DFT-PBEsol run on 3-atom Al cluster on TiN(111) terminated by a complete F layer at the positions of the next N layer, adsorbed without reacting with the surface (remark: the same calculation in r2SCAN+rVV10 missed its lab check; a lower flat form between the capping groups may have been missed; rests on an intact structure that is metastable against reacting with the surface; the flat form may be barely stable, or a saddle; an idealized termination) finished: ΔE(upright or heaped − flat-lying) = -0.28 eV
r2SCAN+rVV10 run on Zn_2 on Ru(0001) with 1 ML of H in fcc hollows, adsorbed without reacting with the surface (remark: this method missed its lab check) finished: ΔE(upright or heaped − flat-lying) = 0.52 eV
HSE06+D3(BJ)//r2SCAN+rVV10 run on Mn_4 cluster on monolayer MoSe2, adsorbed without reacting with the surface (remark: the same calculation in r2SCAN+rVV10 missed its lab check) finished: ΔE(upright or heaped − flat-lying) = -0.13 eV
RPBE run on cluster of 5 Al atoms on the bare TaC(100) surface, adsorbed without reacting with the surface (remark: the same calculation in r2SCAN+rVV10 missed its lab check; a larger cell may hold a lower, longer shape) finished: ΔE(upright or heaped − flat-lying) = -0.13 eV
r2SCAN+rVV10 run on a 4-atom Re cluster on Ti(0001), unreacted with the surface (remark: this method missed its lab check; the slab's magnetism may be an artefact) finished: ΔE(upright or heaped − flat-lying) = 2.10 eV
r2SCAN+rVV10 run on a 2-atom Mn cluster on Si(111), with one CH3 on each top Si atom, unreacted with the surface (remark: this method missed its lab check; may include a change of the surface itself; an atom lies within the surface; rests on an intact structure that is metastable against reacting with the surface; the flat form isn't level) finished: ΔE(upright or heaped − flat-lying) = -0.76 eV
r2SCAN+rVV10 run on Nb_4 on graphene, adsorbed without reacting with the surface (remark: this method missed its lab check) finished: ΔE(upright or heaped − flat-lying) = -0.42 eV
RPBE run on cluster of 3 Pd atoms on the bare RuO2(110) surface, adsorbed without reacting with the surface (remark: the same calculation in r2SCAN+rVV10 missed its lab check; the slab's magnetism may be an artefact) finished: ΔE(upright or heaped − flat-lying) = 0.71 eV
r2SCAN+rVV10 in VASP run on Bi_4 cluster on monolayer WS2, adsorbed without reacting with the surface (remark: this method missed its lab check) finished: ΔE(upright or heaped − flat-lying) = -1.56 eV
RPBE run on 5-atom manganese cluster on the (111) surface of rhodium, adsorbed without reacting with the surface (remark: the same calculation in r2SCAN+rVV10 missed its lab check) finished: ΔE(upright or heaped − flat-lying) = 1.29 eV
rev-vdW-DF2 run on In4/4H-SiC(0001):H (one H on each top-layer Si), adsorbed without reacting with the surface (remark: the same calculation in r2SCAN+rVV10 missed its lab check; a larger cell may hold a lower, longer shape) finished: ΔE(upright or heaped − flat-lying) = 0.40 eV
DFT-PBEsol run on 5-atom manganese cluster on the (111) surface of platinum, adsorbed without reacting with the surface (remark: the same calculation in r2SCAN+rVV10 missed its lab check) finished: ΔE(upright or heaped − flat-lying) = 1.46 eV
DFT-PBEsol run on cluster of 5 Re atoms on the bare AlN(10-10) surface, adsorbed without reacting with the surface (remark: the same calculation in r2SCAN+rVV10 missed its lab check; a larger cell may hold a lower, longer shape) finished: ΔE(upright or heaped − flat-lying) = 0.12 eV
rev-vdW-DF2 run on a 3-atom Mg cluster on bare monoclinic HfO2(-111), unreacted with the surface (remark: the same calculation in r2SCAN+rVV10 missed its lab check) finished: ΔE(upright or heaped − flat-lying) = 0.51 eV
DFT-PBEsol run on 5-atom Pt cluster on the β-Si3N4(10-10) surface with NH2 and NH groups at 4.5 and 4.5 per nm², respectively, adsorbed without reacting with the surface (remark: the same calculation in r2SCAN+rVV10 missed its lab check; may include a change of the surface itself; an atom lies within the surface; a lower flat form between the capping groups may have been missed; the flat form isn't level) finished: ΔE(upright or heaped − flat-lying) = 0.03 eV
rev-vdW-DF2 run on Nb_5 cluster on a 1T-HfS2 monolayer, adsorbed without reacting with the surface (remark: the same calculation in r2SCAN+rVV10 missed its lab check) finished: ΔE(upright or heaped − flat-lying) = -0.72 eV
rev-vdW-DF2 run on Nb_2/α-Al2O3(0001) (clean surface), adsorbed without reacting with the surface (remark: the same calculation in r2SCAN+rVV10 missed its lab check) finished: ΔE(upright or heaped − flat-lying) = 0.44 eV
r2SCAN+rVV10 run on cluster of 3 bismuth atoms on the otherwise adsorbate-free (110) face of rutile TiO2, adsorbed without reacting with the surface (remark: this method missed its lab check; depends on the slab's thickness) finished: ΔE(upright or heaped − flat-lying) = 1.18 eV
DFT-PBEsol run on 5-atom niobium cluster on the (111) surface of aluminum, adsorbed without reacting with the surface (remark: the same calculation in r2SCAN+rVV10 missed its lab check; rests on an intact structure that is metastable against reacting with the surface) finished: ΔE(upright or heaped − flat-lying) = 0.27 eV
RPBE run on a 5-atom Re cluster on bare TiC(100), unreacted with the surface (remark: the same calculation in r2SCAN+rVV10 missed its lab check) finished: ΔE(upright or heaped − flat-lying) = -0.07 eV
r2SCAN+rVV10 run on Zn_2 cluster on the clean Ta-terminated θ-TaN(0001) surface, adsorbed without reacting with the surface (remark: this method missed its lab check; the slab's magnetism may be an artefact) finished: ΔE(upright or heaped − flat-lying) = 1.47 eV
r2SCAN+rVV10 run on cluster of 6 Bi atoms on the bare InP(110) surface, adsorbed without reacting with the surface (remark: this method missed its lab check; the flat form isn't level) finished: ΔE(upright or heaped − flat-lying) = -0.34 eV
DFT-PBEsol run on a 6-atom Pd cluster on α-cristobalite SiO2(101) with 2.4 OSiMe3 and 2.4 OH per nm², unreacted with the surface (remark: the same calculation in r2SCAN+rVV10 missed its lab check; may include a change of the surface itself; an atom lies within the surface; the flat form may be barely stable, or a saddle; the flat form isn't level) finished: ΔE(upright or heaped − flat-lying) = -3.24 eV
DFT-PBEsol run on cluster of 4 Bi atoms on the bare GaAs(110) surface, adsorbed without reacting with the surface (remark: the same calculation in r2SCAN+rVV10 missed its lab check) finished: ΔE(upright or heaped − flat-lying) = 0.64 eV
DFT-PBEsol run on a 3-atom Mg cluster on monolayer 1T-PtSe2, unreacted with the surface (remark: the same calculation in r2SCAN+rVV10 missed its lab check; rests on an intact structure that is metastable against reacting with the surface) finished: ΔE(upright or heaped − flat-lying) = 0.32 eV
r2SCAN+rVV10 run on a 4-atom In cluster on bare wurtzite ZnO(10-10), unreacted with the surface (remark: this method missed its lab check) finished: ΔE(upright or heaped − flat-lying) = 0.96 eV
HSE06+D3(BJ)//r2SCAN+rVV10 run on a 4-atom Bi cluster on monolayer MoTe2, unreacted with the surface (remark: the same calculation in r2SCAN+rVV10 missed its lab check) finished: ΔE(upright or heaped − flat-lying) = -1.32 eV
DFT-PBEsol run on Mo6 cluster adsorbed on the clean (-111) surface of monoclinic ZrO2, adsorbed without reacting with the surface (remark: the same calculation in r2SCAN+rVV10 missed its lab check) finished: ΔE(upright or heaped − flat-lying) = -1.37 eV
RPBE run on cluster of 6 Fe atoms on the bare NiAl(110) surface, adsorbed without reacting with the surface (remark: the same calculation in r2SCAN+rVV10 missed its lab check) finished: ΔE(upright or heaped − flat-lying) = -0.33 eV
DFT-PBEsol run on a 4-atom Pd cluster on bare RuAl(110), unreacted with the surface (remark: the same calculation in r2SCAN+rVV10 missed its lab check) finished: ΔE(upright or heaped − flat-lying) = 1.63 eV
RPBE run on cluster of 6 Pd atoms on the bare ZrN(100) surface, adsorbed without reacting with the surface (remark: the same calculation in r2SCAN+rVV10 missed its lab check; the program warned about an electronic state; the flat form isn't level) finished: ΔE(upright or heaped − flat-lying) = -0.10 eV
rev-vdW-DF2 run on Co4 cluster adsorbed on the clean (001) surface of monoclinic WO3, adsorbed without reacting with the surface (remark: the same calculation in r2SCAN+rVV10 missed its lab check; an atom lies within the surface; the heaped form may be barely stable, or a saddle) finished: ΔE(upright or heaped − flat-lying) = 0.87 eV